Q: What does r2SCAN+U give for a CaFe2O4(1 0 0) slab (#62) (outermost layer Ca, subsurface O, from the bulk band edges)?
A: The ionization potential is 4.5 eV.

Task: estimate the DFT (r2SCAN) result for the (001) surface of Er2Mg2Ru (I4/mmm) (ending in Er over Ru).
Answer: work function 3.0 eV

Q: What does DFT (r2SCAN) give for a defect pair of a Zr monovacancy and a H interstitial defect in monoclinic ZrO2 (#14) (remark: the host may rearrange around v_Zr–H_i(0))?
A: The metastable transition level above valence band (0/-1) is 1.00 eV.

Task: estimate the DFT (r2SCAN) result for a NaH3Se2O6(1 0 -1) slab (#14) (outermost layer H (out of HO), subsurface O, O (out of HO), O, NaHSe2, O and HO).
Answer: filled surface states above valence top 0.10 eV and tensile surface stress averaged over directions 0.1 N/m

Task: estimate the r2SCAN with HSE06 band edges result for a F-on-C substitution in B4C (#8) (2a site at x = 0.82, y = 0, z = 0.7, growth conditions giving the lowest defect formation energy) (remark: further charges may be stable).
Answer: formation energy with Fermi level at valence band top (charge +3) 2.83 eV, formation energy with Fermi level at valence band top (charge +2) 3.10 eV, formation energy with Fermi level at valence band top (charge +1) 2.97 eV, formation energy with Fermi level at valence band top (charge 0) 4.83 eV and formation energy with Fermi level at valence band top (charge -1) 6.65 eV

Task: estimate the DFT (r2SCAN) result for a SrCu2Si(10-11) slab (#166) (outermost layer half a layer of Si, subsurface Cu).
Answer: work function 4.1 eV

Task: estimate the DFT (r2SCAN) result for a defect pair of a Si-on-Hf substitution and a Hf monovacancy in polar orthorhombic HfO2 (#29) (remark: the host may rearrange around Si_Hf–v_Hf(-2)).
Answer: metastable transition level above valence band (-1/-2) 0.99 eV and metastable transition level above valence band (-2/-3) 1.19 eV

Q: What does DFT (r2SCAN) give for a S-on-O substitution in cubic In2O3?
A: The transition level above valence band (+2/0) is 0.76 eV.

Q: What does r2SCAN+rVV10 with HSE06 band edges give for a Sb-on-In antisite defect in InAl4Sb5 (#44) (in the growth environment that most promotes this defect)?
A: The formation energy with Fermi level in mid gap is 1.42 eV.

Q: What does r2SCAN with HSE06 band edges give for a Ca monovacancy in aragonite CaCO3 (#62) (in the growth environment that most promotes this defect) (remark: further charges may be stable)?
A: The formation energy with Fermi level in mid gap is 0.27 eV.

Q: What does r2SCAN with HSE06 band edges give for C on Si's site in 2H-SiC (P63mc) (in the growth that favours it most)?
A: The formation energy with Fermi level in mid gap is 3.27 eV.

Task: estimate the DFT (r2SCAN) result for a Mn5Si(0 1 0) slab (#65) (outermost layer 2 Mn, subsurface 2 Mn and Si and, on the other side, outermost layer Mn, subsurface Si).
Answer: mean surface energy 1.77 J/m² and mean tensile surface stress averaged over directions 0.8 N/m

Q: What does DFT (r2SCAN) give for an Ag(AsF6)F(0 1 1) slab (#62) (outermost layer F, subsurface F, from the bulk band edges)?
A: The electron affinity is 8.7 eV.

Task: estimate the r2SCAN+rVV10 result for La4ON2 (#166).
Answer: layer work function 3.30 eV, layer net moment 0.30 μB per formula unit, layer thickness between outermost nuclei 8.93 Å, layer strain when freed -0.7 %, layer spacing in the crystal 12.69 Å and shortest contact between layers 4.36 Å

Task: estimate the DFT (r2SCAN) result for a CrTi3S6(11-26) slab (#148) (outermost layer 3 S, subsurface CrTi3).
Answer: moment within spheres of topmost atoms (Cr) 3.46 μB

Task: estimate the r2SCAN+rVV10 with HSE06 band edges result for a Ge-on-O antisite defect in antiperovskite Sr3GeO (#62) (remark: further charges may be stable).
Answer: unpaired electrons (charge +1) 1, unpaired electrons (charge -1) 1 and unpaired electrons (charge -2) 0.00

Q: What does DFT (r2SCAN) give for a KNdW2O8(1 1 -1) slab (#12) (outermost layer O, subsurface O)?
A: The outer atoms move out from slab middle (O) is 0.14 Å.

Q: What does r2SCAN+rVV10 with HSE06 band edges give for a F monovacancy in SrSb2F12 (#2) (Wyckoff position 2i (0.44, 0.79, 0.09), at the chemical potential limit that most favours the defect) (remark: further charges may be stable)?
A: The formation energy with Fermi level at valence band top (charge +1) is -2.93 eV, the formation energy with Fermi level at valence band top (charge 0) is 2.19 eV and the formation energy with Fermi level at valence band top (charge -1) is 7.35 eV.

Task: estimate the hybrid DFT (HSE06) result for Al on Zn's site in Zn2Si2As3P (C2).
Answer: transition level above valence band (+1/0) 1.76 eV and transition level below conduction band (+1/0) 0.03 eV

Q: What does r2SCAN+rVV10 with HSE06 band edges give for a N-on-Te substitution in BaSc2Te4 (#62) (Wyckoff position 4c at (0.09, 0.25, 0.57), growth conditions giving the defect its lowest formation energy)?
A: The formation energy with Fermi level in mid gap is 1.63 eV.

Task: estimate the DFT (r2SCAN) result for a random alloy of Ba0.5Ca0.5WO4 (C2/c).
Answer: volume 15 Å³ per atom

Q: What does r2SCAN+rVV10 give for a random substitutional alloy of Hf(Se0.926O0.074)2 (#164) (remark: The cell didn't keep the structure that is given, since its atoms moved up to 0.9 Å from their sites, so its values are those of a distorted form)?
A: The formation energy is -1.7 eV per atom.

Task: estimate the DD-RSH-CAM result for a H monovacancy in C6H7NO2S (#7) (crystallographic site 2a located at 0.93, 0.14, 0.53).
Answer: transition level above valence band (+1/0) 0.57 eV, transition level below conduction band (+1/0) 6.02 eV, transition level above valence band (0/-1) 4.53 eV and transition level below conduction band (0/-1) 2.07 eV

Q: What does r2SCAN with HSE06 band edges give for a Be-on-B substitution in Sr2B5O9(OH)·H2O (#1) (crystallographic site 1a located at 0.35, 0.16, 0.42) (remark: further charges may be stable)?
A: The zero phonon line (electron capture at charge 0) is 5.55 eV, the relaxation energy (electron capture at charge 0) is 1.41 eV, the mean phonon energy (electron capture at charge 0) is 97 meV, the lower bound on the Huang Rhys factor (electron capture at charge 0) is 14.4, the classical barrier to nonradiative capture (electron capture at charge 0) is 3.05 eV and the emission peak if radiative (electron capture at charge 0) is 4.14 eV.

Task: estimate the hybrid DFT (HSE06) result for the (10-13) surface of InSiS3 (P-31m) (ending in S over S, half a plane of Si, S, In, S and S, from the bulk band edges).
Answer: electron affinity 4.5 eV

Task: estimate the hybrid DFT (HSE06) result for a SrAg2SiSe4(0 0 1) slab (#23) (outermost layer Ag, subsurface 2 Se, from the bulk band edges).
Answer: ionization potential 4.7 eV

Q: What does r2SCAN+rVV10 with HSE06 band edges give for a Li-on-Hg substitution in Mg3HgSe4 (#215) (remark: further charges may be stable)?
A: The unpaired electrons (charge 0) is 1 and the unpaired electrons (charge -1) is 0.00.

Q: What does r2SCAN+rVV10 give for Bi3O2Se3 (#139)?
A: The exfoliation energy is 34.0 meV/Å², the exfoliation energy is 34 meV/atom and the layer ionisation energy is 5.04 eV.

Task: estimate the hybrid DFT (HSE06) result for a Ge-on-P substitution in SrP3 (#12) (on the 4i (0.42, 0, 0.13) site).
Answer: transition level above valence band (0/-1) 0.04 eV and transition level below conduction band (0/-1) 0.93 eV

Task: estimate the r2SCAN+rVV10 with HSE06 band edges result for an Au monovacancy in RbAuBr4 (#14).
Answer: transition level above valence band (+1/0) 1.41 eV, transition level below conduction band (+1/0) 1.03 eV, transition level above valence band (0/-1) 1.67 eV and transition level below conduction band (0/-1) 0.77 eV

Q: What does r2SCAN with HSE06 band edges give for a Sr-on-Rb substitution in RbHSO4 (#7) (2a site at x = 0.25, y = 0.42, z = 0.33, growth conditions giving the lowest defect formation energy) (remark: further charges may be stable)?
A: The formation energy with Fermi level in mid gap is 1.52 eV.

Q: What does DFT (r2SCAN) give for a defect pair of an As monovacancy and a H interstitial defect in zinc blende GaAs (remark: v_As–H_i can rearrange into a lower defect)?
A: The transition level above valence band (+2/0) is 0.34 eV.